Simulation summary

With PET-OMAD-S (machine-learned potential), we obtain for TaNbMo2P4 in Pmm2 a heat of formation of -0.90 eV/atom.

Calculations on Cd7HgSe8 in P3m1 with DFT-r2SCAN (remark: without LO-TO splitting) yield a highest Γ-point phonon frequency of 200 cm-1.

Calculations on SrCaP in No. 10 with rVV10 yield a density of states within about 0.4 eV of the Fermi energy of 0.551 states/eV per atom, a largest normal-mode wavenumber at the simulation cell's Brillouin-zone center of 277.0 cm-1 and a formation energy referenced to the R3̄m phases of Sr₂P and Ca₂P of 1.791 meV/atom.

With HISS, we obtain for Ni₂TaPO₇ in No. 8 (remark: not the ground state) a magnetic moment of 0.36 Bohr magnetons per atom.

Calculations on Pd₄CuGaP in No. 123 with DFT-PBEsol yield an elastic stiffness constant C33 of 257.1 GPa, an elastic stiffness constant C44 of 54.47 GPa, a polycrystalline Poisson's ratio ν (Hill average) of 0.355, a longitudinal wave velocity of the polycrystalline aggregate of 5.140 km s⁻¹, a transverse sound velocity v_t of the polycrystalline aggregate of 2.435 km s⁻¹ and a Debye temperature (elastic) of 337.7 K.

Calculations on Pt₃Ni₂Ag in No. 123 with PET-OMat-S (machine-learned potential) yield a shear modulus (VRH average) of 62.96 GPa, a Young's modulus (Voigt–Reuss–Hill average) of 169.6 GPa, an elastic stiffness constant C11 of 302.4 GPa, an elastic stiffness constant C12 of 122.3 GPa, an elastic stiffness constant C13 of 150.3 GPa and an elastic stiffness constant C33 of 220.7 GPa.

With SevenNet-l3i5 (machine-learned potential), we obtain for MoP₂ in No. 12 (under 3 GPa pressure) an average volume per atom of 14.6 Å³ per atom.

Calculations on K₃NaN₄Cl₂ in No. 8 with optB88-vdW yield a density of states within about 0.2 eV of the Fermi energy of 0.544 states/eV per atom.